trigonal TaHf2S5Te (space group P3m1), neutral native hafnium interstitial (Hf_i), 36-atom supercell | r2SCAN+D3(BJ) | density of states within about 0.4 eV of the Fermi energy: 0.280 states/eV per atom
rhombohedral Fe3Te8 (space group R-3), chromium on the iron site (CrFe), 1 in every 9 substituted | r2SCAN | density of states within about 0.4 eV of the Fermi energy: 0.402 states/eV per atom | spin polarization around the Fermi energy: 3.44 % | net spin magnetization integrated over the cell: 13.98 μ_B | largest atomic spin magnetic moment: 3.272 μ_B
tetragonal Zr2TiHf5O2 (space group I4/mmm) | PBEsol | density of states within about 0.4 eV of the Fermi energy: 0.815 states/eV per atom | mixing energy relative to Hf3ZrO and Ti3ZrO in the Pm-3m structure: 9.965 meV/atom
monoclinic Nb4TaSi3 (space group C2/c), neutral niobium vacancy (VNb), 32-atom supercell | HSE06 | density of states within about 0.4 eV of the Fermi energy: 0.447 states/eV per atom
cubic InMn4Nb (space group F-43m), mercury on the indium site (HgIn), 1 in every 4 substituted | HSE12 | density of states within about 0.4 eV of the Fermi energy: 0.309 states/eV per atom | spin polarization around the Fermi energy: 22.08 % | net spin magnetization integrated over the cell: 54.94 μ_B | largest atomic spin magnetic moment: 3.787 μ_B
tetragonal Sn3InRh4La2 (space group P-4m2), neutral indium on the tin site (InSn) (5-fold site), 30-atom supercell | rev-vdW-DF2 | density of states within about 0.4 eV of the Fermi energy: 0.708 states/eV per atom
W3MoGe2Si6 (space group C2/m) | r2SCAN | density of states within about 0.4 eV of the Fermi energy: 0.119 states/eV per atom
monoclinic Ga2TiZr2 (space group C2/m), hafnium on the titanium site (HfTi), 1 in every 7 substituted | PBEsol | density of states within about 0.4 eV of the Fermi energy: 0.941 states/eV per atom
tetragonal Rh4MnSr2Sb3 (space group P-4m2), bismuth on the antimony site (BiSb) (4-fold site), with 6.67% bismuth | PBEsol (remark: not the ground state) | density of states within about 0.4 eV of the Fermi energy: 0.660 states/eV per atom | spin polarization around the Fermi energy: -4.25 % | net spin magnetization integrated over the cell: 20.37 μ_B | largest atomic spin magnetic moment: 3.808 μ_B
monoclinic Pt2S3 (space group C2/m), selenium on the sulfur site (SeS) (site 3 of 3), 1 in every 18 substituted | r2SCAN | density of states within about 0.4 eV of the Fermi energy: 0.224 states/eV per atom
Zr6AlAs2 (space group P-62m) | MS-B86bl | density of states within about 0.4 eV of the Fermi energy: 0.520 states/eV per atom
Rh5InAl4 (space group P4/mmm), Tl substituting for Al (site 1 of 2), 1 in 16 | OFR2 | density of states within about 0.4 eV of the Fermi energy: 0.279 states/eV per atom
monoclinic Al4Cu4WTa3 (space group Cm) | PBEsol | density of states within about 0.4 eV of the Fermi energy: 0.425 states/eV per atom | VRH shear modulus G: 114.7 GPa | Young's modulus E in the Hill approximation: 286.7 GPa | Poisson's ratio (Voigt–Reuss–Hill average): 0.250
tetragonal Al2AuNb (space group P4/mmm), neutral aluminum vacancy (VAl), 32-atom supercell | HSE06 | density of states within about 0.4 eV of the Fermi energy: 0.314 states/eV per atom
monoclinic Ag2F5 (space group C2/c) | PBEsol | density of states within about 0.4 eV of the Fermi energy: 0.420 states/eV per atom
BaMgPt2In (space group I-4m2) | SOGGA | density of states within about 0.4 eV of the Fermi energy: 0.477 states/eV per atom
Ag2Al3 (space group P-3m1) | r2SCAN | density of states within about 0.4 eV of the Fermi energy: 0.280 states/eV per atom
cubic Zn4FeSc (space group F-43m), neutral scandium vacancy (VSc), 24-atom supercell | PBEsol | density of states within about 0.4 eV of the Fermi energy: 0.569 states/eV per atom | spin polarization around the Fermi energy: -78.04 % | net spin magnetization integrated over the cell: 6.799 μ_B | largest atomic spin magnetic moment: 2.308 μ_B
IrPdNi2Si2 (space group P4mm) | r2SCAN | density of states within about 0.4 eV of the Fermi energy: 0.360 states/eV per atom | VRH shear modulus G: 78.53 GPa | Young's modulus E in the Hill approximation: 211.9 GPa | elastic stiffness constant C11: 282.1 GPa | elastic stiffness constant C12: 216.1 GPa | elastic stiffness constant C13: 182.3 GPa
tetragonal NiNbSi2 (space group P4/nmm), neutral silicon on the niobium site (SiNb), 32-atom supercell | r2SCAN | density of states within about 0.4 eV of the Fermi energy: 0.473 states/eV per atom | spin polarization around the Fermi energy: -18.36 % | largest atomic spin magnetic moment: 0.408 μ_B
Sc5HfCu4 (space group P4/mmm), Zr substituting for Hf, 1 in 4 | PBEsol | density of states within about 0.4 eV of the Fermi energy: 0.933 states/eV per atom
monoclinic Ni2Co2GeSi3 (space group Pm) | HSE06 | density of states within about 0.4 eV of the Fermi energy: 0.176 states/eV per atom
trigonal Sn3CuAuCo (space group P-3m1) | r2SCAN-L | density of states within about 0.4 eV of the Fermi energy: 0.514 states/eV per atom
VCrFe2 (space group F-43m), Ru substituting for Fe (next to 4 Cr and 4 Fe), 25% Ru | MN15-L (remark: doubtful) | density of states within about 0.4 eV of the Fermi energy: 0.733 states/eV per atom | spin polarization around the Fermi energy: 19.97 % | net spin magnetization integrated over the cell: 7.623 μ_B | largest atomic spin magnetic moment: 2.762 μ_B